LuCu₄Al (Cmmm) / DFT-r2SCAN / volume: 14.6 Å³ per atom
Ni(SO₄)₂ (R3) / r²SCAN+U / other spins edge below the valence band top: 0.16 eV / other spins edge above the conduction band bottom: 4.07 eV
C15H16AlN3O (P-1) / r²SCAN+rVV10 / mean Bader basin volume (N): 11.8 Å³ / mean Bader basin volume (H): 7.0 Å³ / mean Bader basin volume (Al): 4.1 Å³ / mean Bader basin volume (C): 10.6 Å³ / mean Bader basin volume (O): 14.2 Å³
FeTi₂O₅ (ferrous dititanate) (Cmcm) / r²SCAN+U / largest spin moment within a sphere: 3.40 μB